Simulation summary

r²SCAN predicts that Ga-doped SiGe (F-43m, 8.7×10²⁰ cm⁻³, 3.7% of Ge sites substituted) (ordered alloy, periodically repeated neutral dopants, lattice constants fixed at the undoped r2SCAN values, no SOC) (remark: the same calculation in HSE06 missed its lab check) has a computed doping-induced change in the separation of the host-like conduction and valence band edges of -0.064 eV.